Relaxed structures from a DFT study of the reaction Ti(NMe2)4 → Ti(NMe2)3* + NMe2* (dissociative adsorption) on bare InP(110)

They can include metastable forms and reference structures, such as a clean host or a free molecule. Learned potentials proposed many of the starting structures, and made any amorphous part.

A slab (C8H24In30N4P30Ti), relaxed in r2SCAN+rVV10 with the first 24 atoms held:
97
Lattice="12.4857 0 0 0 11.7716 0 0 0 27.5" pbc="T T F"
P 2.082 1.655 6
P 6.243 1.657 6.001
P 10.404 1.655 6
P 2.081 7.543 6.002
P 6.243 7.545 6.001
P 10.405 7.543 6.002
In 0 0.414 6.651
In 4.163 0.413 6.651
In 8.323 0.413 6.651
In 0 6.3 6.651
In 4.162 6.301 6.651
In 8.323 6.301 6.651
In 2.083 2.927 8.23
In 6.243 2.928 8.231
In 10.403 2.927 8.23
In 2.08 8.813 8.234
In 6.243 8.815 8.232
In 10.406 8.813 8.234
P 0 4.403 8.308
P 4.162 4.407 8.311
P 8.323 4.407 8.311
P 0 10.293 8.313
P 4.161 10.292 8.313
P 8.325 10.292 8.313
In 0.007 0.027 10.378
In 4.161 0.025 10.381
In 8.328 0.035 10.373
P 2.087 1.528 10.403
P 6.24 1.523 10.398
P 10.411 1.52 10.386
In 0.001 5.883 10.393
In 4.154 5.862 10.438
In 8.314 5.881 10.393
P 2.082 7.377 10.386
P 6.233 7.371 10.369
P 10.398 7.373 10.379
P 4.173 10.285 12.439
P 8.328 10.309 12.429
P 12.483 10.269 12.419
P 0.001 4.39 12.478
P 8.31 4.387 12.477
In 2.099 8.815 12.521
In 6.259 8.815 12.488
In 10.395 8.818 12.508
In 2.099 2.928 12.583
In 6.204 2.93 12.568
In 10.398 2.923 12.55
P 4.157 4.447 12.57
In 4.141 0.363 14.134
In 8.304 0.398 14.115
In 12.434 0.358 14.09
In 8.338 6.312 14.093
In 12.478 6.294 14.12
In 4.229 6.25 14.399
P 2.056 7.552 14.722
P 6.327 7.631 14.714
P 10.408 7.556 14.743
P 2.031 1.562 14.768
P 6.217 1.619 14.792
P 10.387 1.634 14.778
H 2.431 4.329 15.926
H 4.26 9.045 15.858
H 3.962 3.461 16.002
H 3.245 10.386 16.428
C 3.36 4.235 16.493
H 5.998 4.602 16.504
N 4.081 5.511 16.534
H 12.062 5.401 16.734
C 3.959 9.601 16.745
C 5.401 5.276 17.134
H 4.855 10.101 17.141
H 5.946 6.215 17.243
H 11.833 7.813 17.257
H 3.125 3.867 17.503
H 0.921 4.505 17.466
C 0.266 5.365 17.598
Ti 2.877 6.887 17.592
N 1 6.597 17.737
N 3.362 8.738 17.739
C 0.112 7.705 18.038
H 5.295 4.81 18.119
H 0.664 8.643 18.092
H 12.117 5.176 18.476
H 2.339 10.298 18.725
C 3.048 9.485 18.942
H 12.079 7.544 18.994
N 3.405 6.334 19.35
H 5.185 7.451 19.275
H 3.948 9.947 19.372
H 2.6 8.838 19.697
H 1.728 5.166 19.824
C 4.64 6.794 19.953
H 5.299 5.956 20.223
C 2.661 5.504 20.271
H 3.242 4.619 20.57
H 4.436 7.353 20.879
H 2.419 6.053 21.194

A slab (C8H24In30N4P30Ti), relaxed in r2SCAN+rVV10 with the first 24 atoms held:
97
Lattice="12.4857 0 0 0 11.7716 0 0 0 27.5" pbc="T T F"
P 2.082 1.655 6
P 6.243 1.657 6.001
P 10.404 1.655 6
P 2.081 7.543 6.002
P 6.243 7.545 6.001
P 10.405 7.543 6.002
In 0 0.414 6.651
In 4.163 0.413 6.651
In 8.323 0.413 6.651
In 0 6.3 6.651
In 4.162 6.301 6.651
In 8.323 6.301 6.651
In 2.083 2.927 8.23
In 6.243 2.928 8.231
In 10.403 2.927 8.23
In 2.08 8.813 8.234
In 6.243 8.815 8.232
In 10.406 8.813 8.234
P 0 4.403 8.308
P 4.162 4.407 8.311
P 8.323 4.407 8.311
P 0 10.293 8.313
P 4.161 10.292 8.313
P 8.325 10.292 8.313
In 0 0.035 10.374
In 4.155 0.034 10.374
In 8.318 0.04 10.372
P 2.075 1.537 10.408
P 6.236 1.529 10.392
P 10.406 1.532 10.404
In 0.006 5.846 10.447
In 4.161 5.877 10.399
In 8.331 5.875 10.397
P 2.076 7.362 10.37
P 6.248 7.368 10.379
P 10.416 7.359 10.362
P 4.162 10.261 12.402
P 8.317 10.295 12.415
P 12.481 10.274 12.411
P 4.152 4.394 12.495
P 8.339 4.397 12.495
In 2.066 8.796 12.496
In 6.246 8.811 12.508
In 10.395 8.813 12.467
In 2.05 2.933 12.596
In 6.248 2.932 12.561
In 10.45 2.942 12.578
P 0.004 4.474 12.613
In 0.019 0.34 14.11
In 4.215 0.343 14.075
In 8.341 0.382 14.097
In 4.146 6.317 14.118
In 8.308 6.336 14.101
In 12.432 6.296 14.467
P 2.099 7.602 14.728
P 10.324 7.663 14.711
P 2.128 1.53 14.767
P 6.261 1.615 14.773
P 10.429 1.589 14.78
P 6.226 7.561 14.76
H 0.33 3.504 15.637
H 10.638 4.318 16.141
H 1.781 4.422 16.072
H 12.205 9.974 16.234
C 0.772 4.157 16.397
N 12.439 5.362 16.583
H 1.381 9.616 16.717
C 11.063 4.961 16.922
H 10.427 5.842 17.026
H 4.308 7.571 17.115
C 0.363 9.709 17.093
H 0.853 3.549 17.308
H 10.362 8.879 17.262
H 2.999 8.674 17.531
H 4.083 5.171 17.742
N 12.386 8.475 17.688
H 0.316 10.539 17.811
H 11.038 4.394 17.86
Ti 0.72 6.775 17.913
C 3.522 7.775 17.855
N 2.614 6.655 17.989
C 10.997 8.597 18.11
C 3.302 5.473 18.456
H 10.619 7.654 18.511
H 2.62 4.629 18.565
H 4.013 7.989 18.815
H 10.895 9.362 18.894
H 0.601 4.107 19.215
H 3.791 5.644 19.425
N 0.101 6.117 19.598
C 0.274 4.749 20.033
H 11.812 4.334 20.407
H 12.068 7.993 20.397
C 12.104 6.944 20.685
H 1.011 4.667 20.844
H 11.096 6.639 21.007
H 0.279 6.859 21.56

A slab (C8H24In30N4P30Ti), relaxed in r2SCAN+rVV10 with the first 24 atoms held:
97
Lattice="12.4857 0 0 0 11.7716 0 0 0 27.5" pbc="T T F"
P 2.082 1.655 6
P 6.243 1.657 6.001
P 10.404 1.655 6
P 2.081 7.543 6.002
P 6.243 7.545 6.001
P 10.405 7.543 6.002
In 0 0.414 6.651
In 4.163 0.413 6.651
In 8.323 0.413 6.651
In 0 6.3 6.651
In 4.162 6.301 6.651
In 8.323 6.301 6.651
In 2.083 2.927 8.23
In 6.243 2.928 8.231
In 10.403 2.927 8.23
In 2.08 8.813 8.234
In 6.243 8.815 8.232
In 10.406 8.813 8.234
P 0 4.403 8.308
P 4.162 4.407 8.311
P 8.323 4.407 8.311
P 0 10.293 8.313
P 4.161 10.292 8.313
P 8.325 10.292 8.313
In 0.001 0.037 10.369
In 4.166 0.024 10.382
In 8.33 0.015 10.384
P 2.088 1.525 10.4
P 6.251 1.512 10.391
P 10.401 1.518 10.385
In 4.164 5.863 10.438
In 8.316 5.883 10.395
In 12.48 5.888 10.386
P 2.083 7.374 10.382
P 6.236 7.376 10.375
P 10.397 7.382 10.392
P 4.182 10.29 12.447
P 12.461 10.293 12.415
In 10.389 2.922 12.548
P 0.001 4.375 12.455
P 4.182 4.429 12.547
P 8.315 4.404 12.485
In 6.248 8.787 12.519
In 10.391 8.816 12.536
In 2.081 8.867 12.469
P 8.316 10.296 12.452
In 2.118 2.933 12.576
In 6.225 2.923 12.553
In 4.156 0.385 14.128
In 8.303 0.402 14.125
In 12.437 0.382 14.093
In 8.322 6.316 14.126
In 12.417 6.271 14.087
In 4.272 6.157 14.439
P 2.088 7.432 14.559
P 2.044 1.579 14.754
P 6.225 1.641 14.792
P 10.384 1.645 14.781
P 6.306 7.621 14.762
P 10.404 7.551 14.791
H 1.317 9.835 15.397
H 1.99 4.641 15.955
H 12.129 9.794 15.978
H 3.407 3.607 16.151
H 3.247 10.241 16.235
C 0.698 9.909 16.291
H 5.022 10.219 16.374
N 3.753 5.677 16.517
C 2.897 4.493 16.552
H 0.813 10.923 16.712
C 4.077 10.068 16.922
H 5.39 4.419 17.018
H 5.688 6.155 17.215
Ti 2.524 7.592 17.191
C 4.937 5.373 17.324
N 1.064 8.908 17.268
H 0.294 6.114 17.494
N 4.027 8.727 17.46
H 2.592 4.255 17.578
H 4.024 10.829 17.714
H 6.099 8.517 17.788
H 11.633 8.863 18.173
C 5.15 8.488 18.341
H 4.675 5.277 18.388
C 0.196 9.088 18.421
C 0.679 5.928 18.504
H 0.762 4.842 18.637
N 1.948 6.599 18.702
H 5.074 7.517 18.828
H 0.224 10.132 18.764
H 5.191 9.257 19.125
H 12.403 6.299 19.204
H 0.505 8.457 19.251
C 2.498 6.382 20.014
H 3.434 6.929 20.138
H 2.694 5.317 20.203
H 1.804 6.728 20.795

A slab (C8H24In30N4P30Ti), relaxed in r2SCAN+rVV10 with the first 24 atoms held:
97
Lattice="12.4857 0 0 0 11.7716 0 0 0 27.5" pbc="T T F"
P 2.082 1.655 6
P 6.243 1.657 6.001
P 10.404 1.655 6
P 2.081 7.544 6.002
P 6.243 7.545 6.001
P 10.405 7.544 6.002
In 0 0.414 6.65
In 4.163 0.413 6.651
In 8.323 0.413 6.651
In 0 6.3 6.651
In 4.162 6.301 6.651
In 8.323 6.301 6.651
In 2.083 2.927 8.23
In 6.243 2.928 8.231
In 10.403 2.927 8.23
In 2.08 8.813 8.234
In 6.243 8.815 8.232
In 10.406 8.813 8.234
P 0 4.403 8.308
P 4.162 4.407 8.311
P 8.323 4.407 8.311
P 0 10.294 8.313
P 4.161 10.292 8.313
P 8.325 10.292 8.313
In 4.169 0.047 10.364
In 8.332 0.045 10.369
In 12.482 0.047 10.362
P 2.083 1.538 10.406
P 6.248 1.54 10.401
P 10.408 1.548 10.406
In 0 5.841 10.446
In 4.158 5.852 10.433
In 8.319 5.864 10.403
P 2.077 7.346 10.361
P 10.405 7.342 10.36
P 6.237 7.354 10.367
In 2.087 8.826 12.441
P 12.465 10.247 12.365
P 4.18 10.269 12.383
P 8.332 10.275 12.388
P 8.321 4.408 12.52
In 6.257 8.801 12.48
In 10.399 8.773 12.478
In 2.07 2.928 12.593
In 6.216 2.947 12.574
In 10.424 2.946 12.591
P 0.009 4.446 12.604
P 4.146 4.444 12.571
In 4.168 0.329 14.077
In 8.303 0.345 14.076
In 12.419 0.296 14.059
In 8.339 6.352 14.132
In 0.024 6.276 14.417
In 4.214 6.289 14.356
P 2.035 1.463 14.731
P 10.393 7.63 14.746
P 2.104 7.665 14.667
P 6.298 7.654 14.745
P 6.232 1.58 14.768
P 10.378 1.562 14.772
H 4.29 3.471 15.555
H 2.6 3.891 15.76
H 0.51 3.469 16.06
H 11.338 4.07 16.088
C 3.585 3.97 16.231
N 3.944 5.37 16.454
C 12.307 4.124 16.599
N 0.307 5.511 16.635
H 5.988 4.957 16.804
H 4.228 8.196 16.852
H 3.175 9.598 16.942
H 3.573 3.398 17.164
H 10.84 6.146 17.178
Ti 2.208 6.177 17.191
C 5.139 5.447 17.297
H 12.084 7.356 17.41
C 11.881 6.287 17.489
H 5.417 6.484 17.486
C 3.539 8.729 17.51
H 12.153 3.72 17.605
N 2.432 7.895 17.93
H 1.641 3.391 18.189
H 0.957 9.374 18.223
H 4.959 4.943 18.253
H 4.106 9.087 18.38
H 11.974 5.97 18.537
C 1.512 8.609 18.785
N 2.279 5.283 18.897
C 1.918 3.893 19.113
H 0.796 7.927 19.245
H 2.757 3.337 19.554
H 2.055 9.121 19.59
H 1.073 3.808 19.813
H 3.084 6.87 20.017
C 2.752 5.844 20.149
H 3.594 5.256 20.543
H 1.965 5.819 20.917

A slab (C8H24In30N4P30Ti), relaxed in r2SCAN+rVV10 with the first 24 atoms held:
97
Lattice="12.4857 0 0 0 11.7716 0 0 0 27.5" pbc="T T F"
P 2.082 1.655 6
P 6.243 1.657 6.001
P 10.404 1.655 6
P 2.081 7.543 6.002
P 6.243 7.545 6.001
P 10.405 7.543 6.002
In 0 0.414 6.651
In 4.163 0.413 6.651
In 8.323 0.413 6.651
In 0 6.3 6.651
In 4.162 6.301 6.651
In 8.323 6.301 6.651
In 2.083 2.927 8.23
In 6.243 2.928 8.231
In 10.403 2.927 8.23
In 2.08 8.813 8.234
In 6.243 8.815 8.232
In 10.406 8.813 8.234
P 0 4.403 8.308
P 4.162 4.407 8.311
P 8.323 4.407 8.311
P 0 10.293 8.313
P 4.161 10.292 8.313
P 8.325 10.292 8.313
In 0.014 0.022 10.374
In 4.161 0.018 10.386
In 8.33 0.025 10.378
P 2.091 1.526 10.4
P 6.243 1.517 10.398
P 10.412 1.514 10.384
In 0.002 5.893 10.383
In 4.159 5.865 10.44
In 8.309 5.886 10.392
P 2.085 7.384 10.405
P 6.231 7.375 10.363
P 10.397 7.374 10.381
P 0.006 4.371 12.444
P 8.323 10.288 12.429
P 12.484 10.267 12.422
In 10.374 2.941 12.532
P 8.298 4.413 12.483
In 2.101 8.822 12.543
In 6.245 8.789 12.497
In 10.399 8.811 12.513
P 4.174 10.284 12.46
In 2.137 2.949 12.566
In 6.192 2.945 12.556
P 4.167 4.484 12.574
In 12.424 0.425 14.019
In 4.143 0.394 14.125
In 8.295 0.4 14.087
In 12.438 6.236 14.103
In 8.328 6.327 14.121
In 4.374 6.058 14.633
P 2.027 1.59 14.742
P 2.114 7.386 14.683
P 6.335 7.663 14.741
P 6.225 1.631 14.779
P 10.37 1.653 14.752
P 10.427 7.543 14.762
H 11.669 10.241 15.804
H 0.956 10.436 15.882
H 2.646 4.1 16.204
H 4.086 3.077 16.289
N 4.415 5.175 16.541
C 0.045 10.319 16.489
C 3.614 3.987 16.7
H 6.292 4.173 16.819
H 5.206 9.06 17.002
H 6.297 5.934 17.085
Ti 1.774 8.223 17.078
H 12.412 11.231 17.093
C 5.697 5.025 17.195
H 12.418 6.249 17.176
H 4.058 11.266 17.159
N 0.144 9.133 17.305
H 4.316 7.602 17.448
H 10.569 8.792 17.53
N 3.182 9.386 17.523
H 0.949 4.861 17.625
H 2.353 11.31 17.648
C 4.438 8.67 17.681
H 3.419 3.773 17.765
C 3.3 10.795 17.805
C 0.586 5.841 17.958
C 11.47 8.929 18.141
N 1.68 6.752 18.24
H 5.553 4.855 18.274
H 4.811 8.751 18.711
H 12.444 5.688 18.847
H 11.606 8.048 18.767
H 11.31 9.796 18.795
H 3.62 10.965 18.842
H 3.034 5.378 19.082
C 2.519 6.313 19.329
H 3.273 7.066 19.557
H 1.92 6.145 20.234

A slab (C8H24In30N4P30Ti), relaxed in r2SCAN+rVV10 with the first 24 atoms held:
97
Lattice="12.4857 0 0 0 11.7716 0 0 0 27.5" pbc="T T F"
P 2.082 1.655 6
P 6.243 1.657 6.001
P 10.404 1.655 6
P 2.081 7.543 6.002
P 6.243 7.545 6.001
P 10.405 7.543 6.002
In 0 0.414 6.651
In 4.163 0.413 6.651
In 8.323 0.413 6.651
In 0 6.3 6.651
In 4.162 6.301 6.651
In 8.323 6.301 6.651
In 2.083 2.927 8.23
In 6.243 2.928 8.231
In 10.403 2.927 8.23
In 2.08 8.813 8.234
In 6.243 8.815 8.232
In 10.406 8.813 8.234
P 0 4.403 8.308
P 4.162 4.407 8.311
P 8.323 4.407 8.311
P 0 10.293 8.313
P 4.161 10.292 8.313
P 8.325 10.292 8.313
In 0.013 0.019 10.376
In 4.164 0.018 10.385
In 8.33 0.024 10.38
P 2.091 1.523 10.396
P 6.243 1.519 10.399
P 10.413 1.515 10.386
In 0.001 5.894 10.383
In 4.161 5.867 10.438
In 8.309 5.887 10.392
P 2.085 7.382 10.4
P 6.232 7.377 10.366
P 10.397 7.374 10.382
P 8.322 10.282 12.432
P 12.484 10.264 12.427
In 10.379 2.946 12.532
P 0.011 4.381 12.45
P 8.298 4.408 12.479
In 2.102 8.818 12.536
In 6.243 8.783 12.509
In 10.399 8.807 12.518
P 4.175 10.28 12.455
In 6.188 2.948 12.557
In 2.138 2.952 12.554
P 4.164 4.491 12.575
In 12.432 0.429 14.014
In 4.146 0.391 14.117
In 8.301 0.399 14.084
In 12.445 6.247 14.113
In 8.323 6.315 14.123
P 2.033 1.596 14.73
P 10.377 1.652 14.749
In 4.372 6.043 14.656
P 2.117 7.41 14.693
P 6.229 1.625 14.774
P 10.421 7.533 14.766
P 6.335 7.653 14.752
H 11.359 10.149 15.872
H 0.612 10.56 15.919
H 2.742 3.979 16.245
H 4.205 3.001 16.382
N 4.484 5.114 16.533
H 4.893 9.902 16.451
C 12.217 10.32 16.538
C 3.71 3.918 16.748
H 6.387 4.157 16.778
H 4.378 8.291 16.943
H 6.358 5.921 17.031
Ti 1.733 8.458 17.008
H 3.429 0.104 17.205
C 5.783 5 17.16
C 4.349 9.349 17.231
H 12.005 11.203 17.16
H 0.213 6.298 17.307
N 0.014 9.149 17.336
N 2.984 9.817 17.374
H 1.424 5.06 17.7
H 10.507 8.565 17.657
H 3.518 3.755 17.824
C 2.898 11.172 17.862
H 1.86 11.496 17.929
C 0.974 5.999 18.04
H 5.669 4.834 18.244
N 1.974 7.039 18.198
C 11.414 8.808 18.225
H 4.911 9.453 18.169
H 3.574 5.847 18.834
H 11.683 7.951 18.84
H 11.181 9.649 18.891
H 3.352 11.255 18.859
H 0.449 5.809 18.986
C 2.992 6.714 19.167
H 3.674 7.554 19.296
H 2.541 6.484 20.142

A slab (C8H24In30N4P30Ti), relaxed in r2SCAN+rVV10 with the first 24 atoms held:
97
Lattice="12.4857 0 0 0 11.7716 0 0 0 27.5" pbc="T T F"
P 2.082 1.655 6
P 6.243 1.657 6.001
P 10.404 1.655 6
P 2.081 7.543 6.002
P 6.243 7.545 6.001
P 10.405 7.543 6.002
In 0 0.414 6.651
In 4.163 0.413 6.651
In 8.323 0.413 6.651
In 0 6.3 6.651
In 4.162 6.301 6.651
In 8.323 6.301 6.651
In 2.083 2.927 8.23
In 6.243 2.928 8.231
In 10.403 2.927 8.23
In 2.08 8.813 8.234
In 6.243 8.815 8.232
In 10.406 8.813 8.234
P 0 4.403 8.308
P 4.162 4.407 8.311
P 8.323 4.407 8.311
P 0 10.293 8.313
P 4.161 10.292 8.313
P 8.325 10.292 8.313
In 4.166 0.022 10.379
In 8.311 0.018 10.391
In 12.479 0.029 10.4
P 2.086 1.513 10.386
P 6.236 1.532 10.406
P 10.392 1.509 10.383
In 4.185 5.856 10.446
In 8.327 5.872 10.402
In 12.483 5.888 10.371
P 2.098 7.354 10.359
P 6.251 7.374 10.379
P 10.401 7.377 10.381
P 0.019 4.329 12.404
In 2.063 8.864 12.408
P 12.463 10.292 12.45
P 8.348 4.38 12.487
In 6.227 8.788 12.522
In 10.385 8.826 12.503
P 4.17 10.295 12.455
P 8.305 10.296 12.462
In 2.145 2.906 12.558
In 10.427 2.853 12.58
In 6.207 2.981 12.56
P 4.149 4.499 12.594
In 12.359 6.222 13.987
In 8.362 0.412 14.135
In 4.222 0.452 14.084
In 8.258 6.287 14.12
In 0.075 0.13 14.404
P 2 7.456 14.56
P 2.107 1.603 14.735
In 4.287 6.079 14.67
P 10.379 7.498 14.725
P 10.479 1.582 14.792
P 6.288 1.669 14.783
P 6.284 7.646 14.78
H 3.003 10.37 15.703
H 4.467 9.452 16.113
H 10.734 9.756 16.054
H 2.336 4.345 16.319
N 0.163 10.598 16.444
Ti 1.137 8.752 16.5
C 3.592 9.964 16.54
N 4.177 5.313 16.61
H 0.526 5.703 16.703
H 3.643 3.25 16.754
C 11.216 10.417 16.774
H 10.702 11.385 16.766
C 3.241 4.264 16.925
H 6.116 5.939 17.12
H 3.935 10.816 17.144
H 1.757 0.019 17.2
H 5.902 4.173 17.164
H 0.16 0.752 17.346
N 2.778 9.054 17.32
C 5.405 5.141 17.353
C 0.711 11.576 17.406
H 11.509 5.906 17.634
C 0.1 6.12 17.616
N 0.347 7.544 17.693
H 11.086 9.988 17.774
H 2.942 4.314 17.988
H 4.335 7.823 17.984
H 5.203 5.188 18.437
C 3.501 8.408 18.39
H 0.62 11.209 18.437
H 0.572 5.598 18.458
H 2.844 7.727 18.927
C 12.441 8.091 18.978
H 11.36 8 19.142
H 0.222 9.149 19.054
H 3.903 9.152 19.09
H 0.469 7.565 19.794

A slab (C8H24In30N4P30Ti), relaxed in r2SCAN+rVV10 with the first 24 atoms held:
97
Lattice="12.4857 0 0 0 11.7716 0 0 0 27.5" pbc="T T F"
P 2.082 1.655 6
P 6.243 1.657 6.001
P 10.404 1.655 6
P 2.081 7.544 6.002
P 6.243 7.545 6.001
P 10.405 7.544 6.002
In 0 0.414 6.65
In 4.163 0.413 6.651
In 8.323 0.413 6.651
In 0 6.3 6.651
In 4.162 6.301 6.651
In 8.323 6.301 6.651
In 2.083 2.927 8.23
In 6.243 2.928 8.231
In 10.403 2.927 8.23
In 2.08 8.813 8.234
In 6.243 8.815 8.232
In 10.406 8.813 8.234
P 0 4.403 8.308
P 4.162 4.407 8.311
P 8.323 4.407 8.311
P 0 10.294 8.313
P 4.161 10.292 8.313
P 8.325 10.292 8.313
In 4.168 0.024 10.377
In 8.312 0.019 10.39
In 12.478 0.031 10.399
P 2.086 1.514 10.385
P 6.237 1.535 10.409
P 10.393 1.512 10.384
In 4.183 5.854 10.447
In 8.325 5.87 10.403
In 12.481 5.888 10.371
P 2.097 7.352 10.358
P 6.249 7.372 10.377
P 10.399 7.375 10.381
P 0.02 4.332 12.407
In 2.065 8.866 12.404
P 4.171 10.294 12.448
P 12.462 10.289 12.444
P 8.346 4.385 12.493
In 6.228 8.789 12.516
In 10.387 8.822 12.503
P 8.307 10.294 12.46
In 2.143 2.904 12.558
In 10.425 2.859 12.58
In 6.206 2.982 12.565
P 4.147 4.5 12.599
In 12.366 6.221 13.997
In 4.215 0.446 14.081
In 8.358 0.414 14.127
In 8.26 6.295 14.126
In 0.065 0.124 14.4
P 2.004 7.466 14.56
P 2.098 1.591 14.728
In 4.29 6.085 14.671
P 10.385 7.499 14.731
P 10.474 1.583 14.788
P 6.281 1.661 14.783
P 6.284 7.655 14.779
H 2.997 10.382 15.705
H 4.454 9.459 16.123
H 10.72 9.74 16.06
H 2.425 4.205 16.256
N 0.144 10.6 16.437
Ti 1.123 8.759 16.499
C 3.581 9.976 16.545
N 4.182 5.304 16.609
H 3.811 3.2 16.66
H 10.678 11.385 16.734
H 0.819 5.726 16.756
C 11.197 10.42 16.767
C 3.329 4.171 16.869
H 5.98 4.268 17.14
H 3.926 10.828 17.148
H 1.735 0.031 17.185
H 6.067 6.045 17.169
N 2.758 9.073 17.325
H 0.131 0.748 17.351
C 5.413 5.19 17.361
C 0.692 11.578 17.401
H 11.725 5.765 17.58
C 0.285 6.098 17.629
N 0.366 7.543 17.702
H 11.063 10.017 17.776
H 3.017 4.151 17.928
H 4.283 7.802 17.995
H 5.196 5.176 18.442
C 3.477 8.426 18.399
H 0.616 11.203 18.43
H 0.751 5.64 18.511
H 2.802 7.782 18.961
C 12.346 8.059 18.957
H 0.046 9.133 19.045
H 11.266 7.891 19.056
H 3.916 9.17 19.076
H 0.36 7.57 19.803

A slab (C8H24In30N4P30Ti), relaxed in r2SCAN+rVV10 with the first 24 atoms held:
97
Lattice="12.4857 0 0 0 11.7716 0 0 0 27.5" pbc="T T F"
P 2.082 1.655 6
P 6.243 1.657 6.001
P 10.404 1.655 6
P 2.081 7.543 6.002
P 6.243 7.545 6.001
P 10.405 7.543 6.002
In 0 0.414 6.651
In 4.163 0.413 6.651
In 8.323 0.413 6.651
In 0 6.3 6.651
In 4.162 6.301 6.651
In 8.323 6.301 6.651
In 2.083 2.927 8.23
In 6.243 2.928 8.231
In 10.403 2.927 8.23
In 2.08 8.813 8.234
In 6.243 8.815 8.232
In 10.406 8.813 8.234
P 0 4.403 8.308
P 4.162 4.407 8.311
P 8.323 4.407 8.311
P 0 10.293 8.313
P 4.161 10.292 8.313
P 8.325 10.292 8.313
In 4.168 0.046 10.364
In 8.331 0.045 10.369
In 12.482 0.047 10.362
P 2.082 1.538 10.406
P 6.247 1.54 10.401
P 10.408 1.548 10.407
In 0 5.841 10.446
In 4.157 5.853 10.433
In 8.318 5.864 10.403
P 2.076 7.346 10.361
P 10.405 7.342 10.359
P 6.237 7.355 10.367
In 2.086 8.825 12.442
P 12.465 10.247 12.365
P 4.179 10.269 12.383
P 8.332 10.275 12.389
P 8.32 4.409 12.52
In 6.256 8.802 12.48
In 10.399 8.773 12.478
In 2.07 2.928 12.593
In 6.215 2.947 12.574
In 10.423 2.946 12.591
P 0.008 4.446 12.605
P 4.145 4.444 12.571
In 4.166 0.327 14.079
In 8.301 0.346 14.077
In 12.417 0.297 14.058
In 8.339 6.352 14.131
In 0.024 6.276 14.418
In 4.216 6.29 14.354
P 2.032 1.462 14.731
P 10.392 7.63 14.745
P 2.105 7.664 14.669
P 6.299 7.656 14.745
P 6.229 1.581 14.768
P 10.377 1.562 14.771
H 4.255 3.466 15.531
H 2.575 3.908 15.762
H 0.488 3.467 16.067
H 11.322 4.084 16.103
C 3.568 3.97 16.221
N 3.948 5.364 16.447
C 12.295 4.13 16.608
N 0.308 5.513 16.636
H 5.984 4.91 16.791
H 4.251 8.161 16.86
H 3.208 9.573 16.928
H 3.56 3.391 17.15
Ti 2.215 6.17 17.19
H 10.849 6.171 17.183
C 5.148 5.42 17.285
H 12.107 7.368 17.405
C 11.892 6.301 17.489
H 5.449 6.452 17.466
C 3.563 8.707 17.507
H 12.143 3.731 17.616
N 2.447 7.886 17.931
H 1.633 3.383 18.187
H 4.962 4.926 18.245
H 0.982 9.374 18.224
H 4.128 9.07 18.376
H 11.985 5.988 18.539
C 1.535 8.608 18.787
N 2.285 5.272 18.893
C 1.92 3.882 19.109
H 0.818 7.933 19.252
H 2.761 3.322 19.542
H 2.084 9.121 19.588
H 1.082 3.799 19.817
H 3.103 6.852 20.011
C 2.766 5.828 20.144
H 3.605 5.236 20.535
H 1.98 5.808 20.914

A slab (C8H24In30N4P30Ti), relaxed in r2SCAN+rVV10 with the first 24 atoms held:
97
Lattice="12.4857 0 0 0 11.7716 0 0 0 27.5" pbc="T T F"
P 2.082 1.655 6
P 6.243 1.657 6.001
P 10.404 1.655 6
P 2.081 7.543 6.002
P 6.243 7.545 6.001
P 10.405 7.543 6.002
In 0 0.414 6.651
In 4.163 0.413 6.651
In 8.323 0.413 6.651
In 0 6.3 6.651
In 4.162 6.301 6.651
In 8.323 6.301 6.651
In 2.083 2.927 8.23
In 6.243 2.928 8.231
In 10.403 2.927 8.23
In 2.08 8.813 8.234
In 6.243 8.815 8.232
In 10.406 8.813 8.234
P 0 4.403 8.308
P 4.162 4.407 8.311
P 8.323 4.407 8.311
P 0 10.293 8.313
P 4.161 10.292 8.313
P 8.325 10.292 8.313
In 4.167 0.045 10.363
In 8.317 0.041 10.37
In 12.478 0.049 10.362
P 2.081 1.536 10.405
P 6.242 1.545 10.406
P 10.398 1.54 10.401
In 4.164 5.845 10.448
In 0.003 5.852 10.428
In 8.329 5.865 10.404
P 2.085 7.346 10.358
P 6.244 7.345 10.362
P 10.41 7.356 10.371
In 2.074 8.829 12.435
P 4.185 10.246 12.368
P 8.313 10.278 12.397
P 12.466 10.271 12.379
P 8.33 4.415 12.524
In 6.25 8.77 12.485
In 10.39 8.805 12.484
In 2.092 2.928 12.588
In 6.231 2.946 12.587
In 10.432 2.948 12.571
P 0.014 4.446 12.566
P 4.158 4.438 12.598
In 4.239 0.305 14.052
In 12.482 0.328 14.074
In 8.346 0.354 14.081
In 8.312 6.357 14.141
In 4.148 6.251 14.421
In 12.425 6.294 14.354
P 2.057 7.634 14.639
P 2.132 1.459 14.724
P 6.271 1.576 14.776
P 10.421 1.584 14.769
P 6.253 7.626 14.754
P 10.353 7.664 14.755
H 0.009 3.497 15.349
H 1.647 3.932 15.789
H 3.606 3.492 16.106
C 0.613 3.94 16.148
H 5.256 4.052 16.36
N 0.178 5.303 16.459
N 3.785 5.554 16.611
C 4.223 4.156 16.715
H 10.679 4.612 16.65
H 0.535 3.272 17.009
H 1.677 9.878 16.955
H 3.207 9.028 17.098
C 11.391 5.256 17.181
Ti 1.864 6.204 17.184
H 5.688 6.28 17.221
H 10.951 6.249 17.256
C 4.633 6.351 17.511
H 4.374 7.411 17.465
C 2.253 9.194 17.595
H 12.045 8.707 17.671
H 4.201 3.803 17.752
N 1.533 7.958 17.789
H 11.537 4.842 18.187
H 2.071 3.394 18.259
C 0.225 8.19 18.376
H 4.529 6.004 18.546
H 2.432 9.692 18.558
H 12.241 7.251 18.668
N 1.904 5.396 18.932
C 1.957 3.965 19.177
H 0.313 8.809 19.279
H 1.047 3.615 19.687
H 2.807 3.715 19.828
H 1.948 7.169 20.059
C 1.927 6.092 20.204
H 1.051 5.832 20.817
H 2.815 5.806 20.785
